Simulation summary

monoclinic Y3Pt4Ga2 (space group #12)
functional: r2SCAN meta-GGA
electrons per atom (filled shells, Y 4d): 1.9
band centre from the Fermi level (filled shells, Y 4d): -2.87 eV
electrons per atom (filled shells, Pt 5d): 9.0
band centre from the Fermi level (filled shells, Pt 5d): -3.40 eV
electrons per atom (filled shells, Ga 4s): 1.2
band centre from the Fermi level (filled shells, Ga 4s): -6.90 eV

orthorhombic Sc6InS4 (space group #63)
functional: r2SCAN meta-GGA
states at the Fermi level: 0.53 per eV per atom

orthorhombic NaPuO3 (space group #62)
functional: r2SCAN meta-GGA
electron density of states mass: 1.8 m_e
effective density of conduction states at 300 K: 6.2e+19 per cm³
distance to the next conduction band of its spin: 0.00 eV
distance to the conduction bottom of the other spin: 0.83 eV
hole mass: 2.6 m_e
hole density of states mass: 1.8 m_e

tetragonal K3BeH5 (space group #140)
functional: r2SCAN meta-GGA
energy above hull: 6 meV/atom
cohesive energy: 2.36 eV/atom
density: 1.53 g/cm³

monoclinic RbFeCl3 (space group #15)
functional: r2SCAN+U shifted to the HSE06 gap
onset of direct absorption at 1 per μm: 3.64 eV
theoretical onset above band gap: 0.02 eV
onset of direct absorption at 10 per μm: 5.30 eV
direct absorption at 589 nm: 0.00 per μm
efficiency of an ideal solar cell 0.5 μm thick by direct absorption: 0.2 %

C14H19NO (space group Pc)
functional: r2SCAN+rVV10 shifted to the HSE06 gap
refractive index at 589 nm (at 28° from a): 1.68
refractive index at 589 nm (along b): 1.70
refractive index at 589 nm (at 45° from c): 1.79

Ru5Rh (space group Cm)
functional: r2SCAN meta-GGA
states at the Fermi level: 0.82 per eV per atom

rhombohedral Tl2H2Te (space group #166)
functional: r2SCAN+rVV10 shifted to the HSE06 gap
refractive index at long wavelengths: 3.26
electronic permittivity: 10.6
refractive index at 589 nm: 3.85
birefringence at long wavelengths: 0.068
birefringence at 589 nm: 0.240
onset of direct absorption at 1 per μm: 1.69 eV